Simulation summary

A surface Al atom (bonded to 5 O; 1.9 Å below the adsorbate-free surface's top heavy atom) beside intact adsorbed AlMe2(OiPr) on a-Al2O3 (7.2 OH/nm²) (adsorbate coverage of 0.90 per nm²) was studied in PBEsol ΔSCF on r2SCAN+rVV10 geometries (remark: its lab check passed, but had no case like this; one small patch, and a learned potential made the glass; the surface is metastable, as it has a lower form; its calibration, in a metal, may not carry over; a bond of the surface opens), where its Al 2p3/2 binding energy (referenced to the vacuum level of the adsorbate-free surface, calibrated to one measured line) equals 79.57 eV.